| Compound | Space group | System | Method | Remark | Result |
|---|---|---|---|---|---|
| clean Mo(110) surface | - | O atom (bonded to C, and to Mo of the surface; accepting an H bond from O) of intact adsorbed acetylacetone (enol), adsorption density 0.89 nm⁻² | PBEsol ΔSCF on r²SCAN+rVV10 geometries | its lab check passed, but had no case like this | binding energy of the O 1s photoemission line (zero at the Fermi level, calibrated using one measured line) 531.34 eV |
| the gas-phase insertion Pt(CH3)2(cod) + SiCl2 → Pt(SiCl2CH3)(CH3)(cod) | - | cod: 1,5-cyclooctadiene | PW6B95-D3(BJ)//ωB97X-D3(BJ) | the same calculation in ωB97M-V missed its lab check on activation energies | ΔH‡ (298 K, singlet path, vs. separated reactants) -55.7 kJ mol⁻¹ |
| InGaZnO4 in the amorphous phase | - | O atom (bonded to 2 In and 1 Zn; 3.27 Å from the defect) at an O vacancy holding two H (charge 0; as two H on metals; the missing O was bonded to 2 In and 1 Ga; nearest metals In at 2.0 Å, Ga at 2.0 Å, In at 2.9 Å, Ga at 3.6 Å and Ga at 3.9 Å) | r2SCAN meta-GGA | not checked against measurements; a learned potential made the glass; includes a lasting rearrangement of the glass; with the core hole its sign may differ | initial-state O 1s binding energy relative to the average for oxygen in the defect-free film -0.37 eV; initial-state O 1s core-level binding energy shift relative to the same atom in the defect-free structure 0.25 eV |
| centrosymmetric orthorhombic (Pbcn) Hf0.5Zr0.5O2 with Ti dopants on 6.25% of the metal sites | - | epitaxial constraint: polar phase (001), biaxial strain -3%, orientation of lowest energy for this phase, 1 SQS, Hf15Zr15Ti2O64 | r²SCAN+rVV10 | - | ECN of O 2.9; average length of bonds to O 2.065 angstrom |
| surface reaction Al(Me-amd)I2(ads) → Al(Me-amd)I(ads) + I(ads) on CoAl(110) with Al/Co termination | - | Me-amd: N,N'-dimethylacetamidinate | RPBE//rev-vdW-DF2 | this method puts whole depositions too far uphill; an adsorbate has partly split; a bond is so stretched that an adsorbate may be little more than its pieces | surface reaction energy ΔE, each adsorbate in its own cell -0.45 eV |
| surface dissociation step C2H6(ad) → 2 CH3(ad) on IrAl(110), Al/Ir termination | - | - | RPBE//rev-vdW-DF2 | - | energy of the activated complex relative to the reactant in the gas phase 3.29 eV |
| bare α-Al2O3(1-102) | - | recoil ejection of O from the surface, primary knock-on atom O in the topmost position, 3 O–Al bonds to the slab, directed along the normal toward vacuum, 1.22 nm² cell, 0 K | r²SCAN molecular dynamics | not checked against measurements; from the kinematics of one elastic head-on hit from behind, so not a sputtering threshold | minimum He ion energy needed to transfer the threshold recoil energy 17.9 eV; minimum Ne ion energy needed to transfer the threshold recoil energy 11.6 eV; minimum Ar ion energy needed to transfer the threshold recoil energy 14.1 eV; minimum Kr ion energy needed to transfer the threshold recoil energy 21.3 eV; minimum Xe ion energy needed to transfer the threshold recoil energy 29.7 eV; electron energy at which the maximum energy transfer T_max equals the threshold recoil energy 77.9 keV |
| dissociative ionization of gas-phase AsOI by electron impact to give AsO⁺ + I + 2e⁻ | - | - | r²SCAN-D4//ωB97X-D3(BJ) | not checked against measurements | thermodynamic threshold (T = 0 K) 10.84 eV |
| BaPdSi3 | I4mm | r2SCAN structure | r²SCAN + Boltzmann transport with a constant mean free path | not checked against measurements | relative resistivity change in a transverse magnetic field (orbital effect, averaged over three axes, B times mean free path of 100 T nm) 1.2 %; relative resistivity change in a transverse magnetic field (orbital effect, averaged over three axes, B times mean free path of 1000 T nm) 36 %; longitudinal orbital magnetoresistance Δρ/ρ at Bℓ = 100 T nm, averaged over three axes 0.63 %; longitudinal orbital magnetoresistance Δρ/ρ at Bℓ = 1000 T nm, averaged over three axes 15 % |
| C-type yttrium oxide | - | C_Y center, 24d Wyckoff site with 6 oxygen neighbors, average site–O distance 2.28 Å | r2SCAN meta-GGA | - | distance between C and its nearest neighbor O in the -3 charge state 1.49 angstrom; C dopant offset from the lattice site at q = -3 2.24 angstrom |
| diamond (carbon) | - | Li_C center, charge state 0, 3 unpaired spins | r²SCAN + T-matrix and Boltzmann transport | this method missed its lab check; leaves out scattering by the defect's spin or reorientation; rough, as an atom is too loosely held to be harmonic | κ_lat(300 K) at a defect concentration of 1×10¹⁷ cm⁻³ 2300 W m⁻¹ K⁻¹; phonon thermal conductivity at 300 K and a defect density of 1 × 10¹⁸ cm⁻³ 2150 W m⁻¹ K⁻¹; κL at 300 K with 1 × 10¹⁹ defects/cm³ 1550 W m⁻¹ K⁻¹; 300 K lattice thermal conductivity at a defect density of 1E20 cm-3 546 W m⁻¹ K⁻¹; lattice thermal conductivity κL (300 K, 1e21 defects/cm³) 111 W m⁻¹ K⁻¹ |
| polar orthorhombic (Pca21) Hf0.5Zr0.5O2 with Mg on 3.12% of the cation sites and compensating vacancies on 1.56% of the O sites | - | ε = -2% (biaxial), (111) film, Zr16Hf15MgO63 SQS supercell, uniform P reversal along the tetragonal-mediated path | GGA-PBEsol | the same calculation in r2SCAN+rVV10 missed its lab check; the tetragonal structure is distorted; real films switch at far lower fields | forward-switching intrinsic Ec, from the steepest gradient of the energy–polarization path 11.9 MV/cm; ideal coercive field from the steepest point of the switching energy profile, backward 8.3 MV/cm |
| Ca-doped monoclinic Hf0.5Zr0.5O2 (P21/c) with 3.12% of cation sites doped, charge-compensating O vacancies on 1.56% of O sites and uncompensated O vacancies on a further 1.56% | - | relaxed lattice parameters and positions (zero stress), one Zr16Hf15CaO62 SQS, no configurational averaging | r2SCAN meta-GGA | not checked against measurements | pseudocubic short-axis length 5.143 angstrom; bpc (apc ≤ bpc ≤ cpc) 5.203 angstrom; max(apc, bpc, cpc) 5.320 angstrom |
| Si-Si bond breaking by aqueous HF in the presence of acetic acid for silicon modeled as a SiH(SiH3)2-SiH3 cluster | - | extra explicit H2O: 3, etchant: 1 mol/L, preassociated, mechanism: associative | PBE0-D3(BJ)/SMD//B3LYP-D4 | this method missed its lab check | Gibbs free energy barrier at 25 °C (largest rise from the reactants or any preceding minimum) 130.4 kJ mol⁻¹; log10 k (Eyring, per bond, k in s⁻¹, 25 °C, 1 M preassociated etchant) -10.1 |
| gas-phase reaction Al(N(CH3)2)F2 → AlHF2 + CH3NCH2 | - | - | PBE0-D3(BJ) | not checked against measurements | 298 K enthalpy of reaction 185.5 kJ mol⁻¹; reaction entropy ΔS at T = 298 K and p = 1 bar 167 J/(mol K) |
| wurtzite Al0.67Sc0.33N co-doped with Mg (8.33% of cation sites) and Ti (8.33% of cation sites) | - | relaxed lattice parameters and positions (zero stress), one Al24Sc16Ti4Mg4N48 SQS, no configurational averaging | r2SCAN meta-GGA | the same calculation in r2SCAN+rVV10 missed its lab check | ε∞,⊥ 5.30; ε∞,∥ 5.66 |
| Sc5Ge3 | P63/mcm | r2SCAN-optimized geometry | r²SCAN with spin–orbit coupling | - | average carrier speed at the Fermi level 2.11 ×10⁵ m/s |
| solid Zn(C14H24N)(C5Me5) (C14H24N has SMILES Cc1c(C)c(C)[c-](CCCN(C)C)c1C) | - | molecular crystal, sp. gr. P21/c, Z(primitive) = 4 | rev-vdW-DF2 | - | mean Zn–C bond distance 2.067 angstrom; mean Zn–N bond distance 2.175 angstrom; smallest intermolecular C–H separation 2.63 angstrom; shortest intermolecular hydrogen–hydrogen contact distance 2.21 angstrom; shortest intermolecular carbon–carbon contact distance 3.40 angstrom |
| gaseous IrH(acac)(OH) | - | acac: acetylacetonate | PBE0-D3(BJ)//ωB97X-D3(BJ) | - | ΔEST (triplet minus singlet) 20.6 kJ mol⁻¹ |
| the transition state of the gas-phase ligand exchange PtCl2(CO)2 + AlI3 → PtClI(CO)2 + AlClI2 | - | singlet path | ωB97X-D3(BJ) | - | breaking Pt–Cl bond length 2.49 angstrom; bond order (Mayer) of the Pt–Cl bond undergoing cleavage 0.41; breaking Al–I bond length 2.55 angstrom; bond order (Mayer) of the Al–I bond undergoing cleavage 0.82; Pt-I distance (forming bond) 2.87 angstrom; Mayer bond order of the forming Pt-I bond 0.36 |
| 4H-silicon carbide | - | Mn_Si center, at the h site of Si, total magnetic moment 2 μ_B for q = +1 and 3 μ_B for q = 0 | DD-r²SCAN | from an extrapolated curve; such barriers missed their lab check, and real ones can be far lower | classical activation energy for electron capture at charge +1, from the CC diagram 2.26 eV |
| gas-phase dissociative electron attachment e⁻ + Rh(MeCp)(cod) → Rh(cod) + MeCp⁻ | - | cod: 1,5-cyclooctadiene | PBE0-D3(BJ)//ωB97X-D3(BJ) | not checked against measurements | thermodynamic threshold (T = 0 K) 2.29 eV |
| OH-terminated amorphous HfO2 (6.7 OH nm⁻²) | - | reaction C4H9S* + H* → BuSH at a full inhibitor layer of butanethiol (bound by BuSH + OH* → C4H9S* + H2O; 3.3 per nm²), A = 1.19 nm² per cell | ωB97M-V//r²SCAN+rVV10 | r2SCAN+rVV10 missed its lab check on layers' densities and losses; one patch of a glass that a learned potential made | energy barrier 1.11 eV; ΔE_rxn (adsorbed products) 1.05 eV; energy of reaction to the separated products 2.51 eV; by-product desorption energy 1.46 eV |
| In-Ga-Zn oxide (amorphous, 3:1:2 metal atomic ratio) | - | O atom (bonded to 2 In and 1 Zn; to 3 In and 1 Zn without the defect; 3.31 Å from the defect) at an O vacancy holding two H (charge +2; as one H on metal and a hydroxyl; the missing O was bonded to 1 In, 1 Ga and 2 Zn; nearest metals Zn at 1.7 Å, Ga at 2.0 Å, Zn at 2.1 Å, In at 3.0 Å and Ga at 3.4 Å) | LAK on r²SCAN geometries | such values missed their lab check; a learned potential made the glass; includes a lasting rearrangement of the glass | NQCC C_Q for ¹⁷O 3.68 MHz |